{"formula": "H elimination from adsorbed Ir(hfac)(CO)2, Ir(hfac)(CO)2* → Ir(CF3C(O)CC(CF3)O)(CO)2* + H*, on Ir(211) at an Si precoverage of 2.2 nm⁻²", "case": "1.82 nm² cell, hfac: hexafluoroacetylacetonate", "xc": "optB88-vdW//rev-vdW-DF2", "remark": "the same calculation in rev-vdW-DF2 missed its lab check on clean surfaces' barriers; it binds differently on the clean surface", "energy of the transition state less that on the clean surface, both relative to the gas [eV]": -0.02}